Simulation summary

Task: estimate the r²SCAN+rVV10 result for a short-circuited Pt(111)/wurtzite Al₀.₆₇Sc₀.₃₃N(0001)/Pt(111) capacitor (8 cation monolayers, zigzag cation ordering, fcc Pt electrodes strained to the film's in-plane lattice, abrupt single-domain, electrode metal of the first plane at the top interface swapped for W, P pointing from the bottom interface toward the top one) (remark: the same calculation in HSE06 missed its lab check; an electrode reconstructed).
Answer: electron injection barrier at the electrode from which the polarization points away 1.81 eV, n-type Schottky barrier with polarisation pointing towards the interface 1.54 eV, p-type SBH (polarization away from the interface) 1.43 eV and EF − EV at the interface that the polarisation points towards 1.70 eV

Task: estimate the LDA on r²SCAN+rVV10 geometries result for a short-circuited Mo(110)/wurtzite Al₀.₆₇Sc₀.₃₃N(0001)/Mo(110) capacitor (8 cation planes thick, ordered alloy with zigzag chains of the rarer cation, bcc Mo strained to fit the film, abrupt single-domain model, with 1/3 N removed for each outermost cation at its top interface, polarized away from the top interface) (remark: the same calculation in HSE06 missed its lab check).
Answer: electron injection barrier at the electrode from which the polarization points away 0.58 eV, n-type Schottky barrier with polarisation pointing towards the interface 1.15 eV, p-type SBH (polarization away from the interface) 2.22 eV and EF − EV at the interface that the polarisation points towards 1.66 eV

Task: estimate the PBEsol with a finer k-mesh on r²SCAN+rVV10 geometries result for a shorted thin-film capacitor of wurtzite-structured Zn₀.₆₇Mg₀.₃₃O(0001) with Al-terminated CoAl(001) as top and bottom electrodes (8 cation layers, ordered alloy with the minority cation in zigzag chains, CsCl-structure CoAl electrodes strained to the film's in-plane lattice, single domain) (remark: the same calculation in HSE06 missed its lab check; an interface reacted; sensitive to the k-mesh; carriers spilled into the film in r2SCAN+rVV10, so barriers and fields reflect a pinned band edge, not the interface).
Answer: electron injection barrier at the electrode from which the polarization points away -0.60 eV, n-type Schottky barrier with polarisation pointing towards the interface -0.75 eV, p-type SBH (polarization away from the interface) 2.22 eV and EF − EV at the interface that the polarisation points towards 2.38 eV

Q: What does PBEsol on r²SCAN+rVV10 geometries give for a shorted capacitor of polar (Pca21) Hf0.5Zr0.5O2 (001) between Mo(110) electrodes (8 cation planes thick, ordered alloy, at +2% biaxial strain, bcc Mo strained to fit the film, abrupt single-domain model, polarization counted from cubic fluorite) (remark: the same calculation in HSE06 missed its lab check)?
A: The n-type Schottky barrier with polarisation pointing towards the interface is 1.37 eV.

Q: What does LDA on r²SCAN+rVV10 geometries give for a shorted capacitor of polar (Pca21) ZrO2 (001) between Zr(0001) electrodes (8 cation planes thick, hcp Zr strained to fit the film, abrupt single-domain model, polarization counted from cubic fluorite) (remark: the same calculation in HSE06 missed its lab check; the electrode is strained by up to 6.2%; an electrode reconstructed)?
A: The electron injection barrier at the electrode from which the polarization points away is 0.53 eV and the n-type Schottky barrier with polarisation pointing towards the interface is 0.40 eV.

Task: estimate the HSE06 band edges on the r²SCAN+rVV10 line-up result for (001)-oriented polar orthorhombic HfO₂ (space group Pca2_1) between short-circuited (110)-oriented molybdenum electrodes (8 cation planes thick, bcc Mo strained to fit the film, abrupt single-domain model, polarization counted from cubic fluorite, with 1/2 N added for each outermost cation at its top interface, polarized away from the top interface) (remark: this method missed its lab check).
Answer: electron injection barrier at the electrode from which the polarization points away 2.36 eV, n-type Schottky barrier with polarisation pointing towards the interface 2.78 eV, p-type SBH (polarization away from the interface) 3.80 eV and EF − EV at the interface that the polarisation points towards 3.37 eV

Q: What does TASK on r²SCAN+rVV10 geometries give for a short-circuited RuO₂(100)/Hf₀.₅Zr₀.₅O₂(001)/RuO₂(100) capacitor with a polar Pca2_1 film and O-terminated electrodes (8 cation planes thick, ordered alloy, rutile RuO2 strained to fit the film, abrupt single-domain model, polarization counted from cubic fluorite, with 1/2 N added for each outermost cation at its top interface, polarized toward the top interface) (remark: the same calculation in HSE06 missed its lab check; sensitive to spin)?
A: The electron injection barrier at the electrode from which the polarization points away is 4.29 eV, the n-type Schottky barrier with polarisation pointing towards the interface is 3.90 eV, the p-type SBH (polarization away from the interface) is 1.11 eV and the EF − EV at the interface that the polarisation points towards is 1.50 eV.

Q: What does RPBE on r²SCAN+rVV10 geometries give for a shorted thin-film capacitor of wurtzite-structured Al₀.₈₆Sc₀.₁₄N(0001) with N-terminated TaN(111) as top and bottom electrodes (tFE = 8 cation layers, ordered alloy (minority-cation zigzag chains), B1-TaN strained to match the FE, single domain, abrupt electrode/FE interfaces) (remark: the same calculation in HSE06 missed its lab check; an electrode reconstructed)?
A: The electron injection barrier at the electrode from which the polarization points away is 2.16 eV, the n-type Schottky barrier with polarisation pointing towards the interface is 2.08 eV, the p-type SBH (polarization away from the interface) is 1.33 eV and the EF − EV at the interface that the polarisation points towards is 1.41 eV.

Task: estimate the RPBE on r²SCAN+rVV10 geometries result for a shorted thin-film capacitor of wurtzite-structured Ga₀.₆₇Sc₀.₃₃N(0001) with Zr-terminated ZrN(111) as top and bottom electrodes (monodomain ordered-alloy slab of 8 cation planes, minority cations forming zigzag chains, NaCl-structure ZrN strained to be commensurate with the slab) (remark: the same calculation in HSE06 missed its lab check; an interface reacted; carriers spilled into the film in r2SCAN+rVV10, so barriers and fields reflect a pinned band edge, not the interface).
Answer: electron injection barrier at the electrode from which the polarization points away -0.02 eV, n-type Schottky barrier with polarisation pointing towards the interface 1.20 eV, p-type SBH (polarization away from the interface) 3.18 eV and EF − EV at the interface that the polarisation points towards 1.96 eV

Q: What does RPBE on r²SCAN+rVV10 geometries give for a short-circuited ZrN(111)/ZrO₂(001)/ZrN(111) capacitor with a polar Pca2_1 film and N-terminated electrodes (8 cation planes thick, rock-salt ZrN strained to fit the film, single domain, polarization counted from cubic fluorite) (remark: the same calculation in HSE06 missed its lab check; the electrode is strained by up to 6.2%; an electrode reconstructed; an interface reacted)?
A: The electron injection barrier at the electrode from which the polarization points away is 1.87 eV, the n-type Schottky barrier with polarisation pointing towards the interface is 1.29 eV, the p-type SBH (polarization away from the interface) is 2.13 eV and the EF − EV at the interface that the polarisation points towards is 2.71 eV.

Q: What does PBEsol on r²SCAN+rVV10 geometries give for a shorted capacitor of wurtzite GaN (0001) between VO2-ended SrVO3(001) electrodes (8 cation planes thick, cubic perovskite SrVO3 strained to fit the film, abrupt single-domain model) (remark: the same calculation in HSE06 missed its lab check; an electrode reconstructed; sensitive to spin; a band edge is near the Fermi level in r2SCAN+rVV10, so carriers may spill into the film; in GaN, electron barriers came out too high and hole barriers too low)?
A: The electron injection barrier at the electrode from which the polarization points away is 1.21 eV, the n-type Schottky barrier with polarisation pointing towards the interface is -0.26 eV, the p-type SBH (polarization away from the interface) is 0.72 eV and the EF − EV at the interface that the polarisation points towards is 2.18 eV.

Q: What does PBEsol on r²SCAN+rVV10 geometries give for a short-circuited Ir(110)/ZrO₂(100)/Ir(110) capacitor with a tetragonal (P42/nmc) film (8 cation planes thick, polar-phase lattice imposed, pseudocubic Miller indices, fourfold axis in the interface plane along the polar phase's long axis, fcc iridium strained to the film, atomically sharp single-domain model) (remark: the same calculation in HSE06 missed its lab check)?
A: The mean electron SBH of the two contacts is 1.59 eV and the average p-type Schottky barrier height of the two interfaces is 2.45 eV.